We ran ωB97M-V/SMD//B3LYP-D4 on the aqueous cleavage of the Si-O bond of Si(OH)3-OCH3 (a cluster model of deposited SiO2) by HF2⁻ (3 added explicit waters, c(etchant) = 1 mol/L, associative path instead of the lowest path located) (remark: this method missed its lab check) and found that its Gibbs free energy barrier at 25 °C (largest rise from the reactants or any preceding minimum) is 57.5 kJ mol⁻¹.

We ran r2SCAN on a Ga atom (bonded to 4 O; 3.48 Å from the defect) at interstitial H (charge -1; as H on metal; nearest metals Ga at 1.5 Å, Ga at 1.8 Å, Ga at 3.0 Å, Ga at 3.1 Å and Ga at 3.2 Å) in amorphous Ga-Zn-O with Ga:Zn = 5:1 (remark: such values missed their lab check; a learned potential made the glass; usually not the lowest form at this charge) and found that its ⁷¹Ga quadrupolar coupling constant C_Q is 13.7 MHz and its quadrupolar asymmetry parameter ηQ is 0.49.

We ran ωB97M-V//ωB97X-D3(BJ) on the gas-phase dissociative electron attachment e⁻ + SeCl(NCO) → Se(NCO)⁻ + Cl (remark: not checked against measurements) and found that its thermodynamic threshold energy at 0 K is -0.07 eV.

When a 5-atom Mn cluster on bare distorted cubic TaN(100) (lowest-energy flat-lying configuration) is calculated with PBEsol (remark: a soft, vacancy-free slab, unlike the real crystal), the closest Mn···Mn contact within the cluster is 2.54 Å, the d_min(N_surf) is 1.87 Å, the net Bader charge of the cluster is 0.92 e, the cluster-projected net spin moment, Hirshfeld scheme is 17.2 Bohr magnetons and the metal–support adhesion energy of the whole cluster, with the free cluster held in its adsorbed shape (positive if bound) is 10.63 eV.

We ran PBEsol on polar orthorhombic (Pca21) HfO2 with La on 3.12% of the cation sites and Ta on 3.12% of the cation sites (stress-free, one quasi-random Hf30LaTaO64 cell, single domain, axis 1 the long one and 3 along the polarization as counted from fluorite) (remark: not checked against measurements) and found that its piezoelectric charge constant d33 is -2.3 pm/V, its piezoelectric charge constant d31 is -3.3 pm/V, its piezoelectric charge constant d32 is -1.6 pm/V, its piezoelectric charge constant d15 is -2.7 pm/V, its piezoelectric charge constant d24 is 8.0 pm/V and its clamped-film piezoelectric coefficient d33,f along c is -3.84 pm/V.

When one N atom replacing one O atom in amorphous In-Ga-Zn oxide (In:Ga:Zn atomic ratio 1:2:1) (O site originally coordinated by two Ga (1.82, 1.90 Å) and one In (2.20 Å), Fermi level at the CBM, referenced to ½N2 and ½O2) is calculated with HSE06 (relaxed in HSE06) (remark: a learned potential made the glass; not checked against measurements, and a related check on crystals missed; one site in one model), the E_form, charge state +1 is 5.72 eV, the E_form, charge state 0 is 4.73 eV and the E_form, charge state -1 is 3.62 eV.

We ran DD-PBE0 on HSE06 geometries on a vacancy of Si next to interstitial O in beta-Si3N4 in P63/m (charge -3, spin 1/2, about Cs symmetry, nucleus: Si with 4 N at 1.72 to 1.74 Å, 4.1 Å from the atom with the most spin, mean of 2 alike) (remark: the isotropic part lacks core polarization) and found that its isotropic HFCC of ²⁹Si is -1.06 MHz and its b(²⁹Si) (A∥ = a + 2b) is -0.39 MHz.

When the oxygen-hydrogen pair (O_N–H_i) in wurtzite aluminium nitride (charge +1, spin 1/2, about Cs symmetry, nucleus: O with 4 Al at 1.93 to 1.98 Å, part of the defect, 2.32 Å from the atom with the most spin) is calculated with HSE06 (remark: this charge is never the stable one), the ¹⁷O HFC principal value Aii (lowest in magnitude) is -11.5 MHz, the oxygen-17 hyperfine interaction tensor eigenvalue with the middle absolute value is -11.5 MHz, the largest-magnitude principal value of the ¹⁷O hyperfine tensor is -25.1 MHz and the core spin-polarisation contribution to A_iso(¹⁷O) is 3.15 MHz.

When the first transition state in the aqueous cleavage of the Ge-Si bond of Ge(SiH3)(OH)2-SiH3 (a cluster model of SiGe) by F⁻ (4 further explicit waters, etchant at 1 mol/L, associative path; at this point: Ge-F forms) is calculated with B3LYP-D4/C-PCM, the Ge-Si bond distance (bond to the leaving group) is 2.385 Å, the absolute value of the imaginary frequency is 122 cm⁻¹, the Ge···F distance for the bond being formed is 2.541 Å and the angle between the forming bond and the leaving-group bond is 75 degrees.

When the aqueous oxidation of the Ge-Ge bond of GeH2(GeH3)-GeH3 (a cluster model of germanium) by H2O2 with F⁻ (3 additional explicit water molecules, 1 M preassociated etchant, single-step oxidation) is calculated with ωB97M-V/C-PCM//B3LYP-D4 (remark: this method missed its lab check; probably too high, as this functional overestimates saddles with a long O-O bond; ωB97M-V's barriers for Ge and SiGe are far above those from measured etch rates), the Gibbs free energy barrier at 25 °C (largest rise from the reactants or any preceding minimum) is 182.5 kJ mol⁻¹ and the common logarithm of the transition-state theory (TST) rate per bond per second with 1 molar pre-associated etchant at 25 °C is -19.2.

When a C atom (bonded to 2 H, N and C) of intact adsorbed HNEtMe on amorphous Al2O3 with a surface OH density of 7.2 nm⁻² (adsorbate coverage of 0.90 per nm²) is calculated with r2SCAN on r2SCAN+rVV10 geometries (remark: one small patch, and a learned potential made the glass; the surface is metastable, as it has a lower form), the ground-state q_Bader(C) is 0.34 e, the net Bader charge of the core-ionized carbon atom, core-hole charge included is -0.78 e and the Bader electrons gained by the adsorbate upon core-hole creation (overestimates the charge transfer) is 0.09.

We ran HSE06 on r2SCAN geometries on antimony interstitial in hydrogenated SiCN glass, 39 at.% hydrogen (in the 0 charge state, mean over the most stable site of each cell) (remark: not checked against measurements; the glass is a bond-switching model; the glass settled further in some cells) and found that its solution energy relative to an isolated Sb atom is -1.00 eV.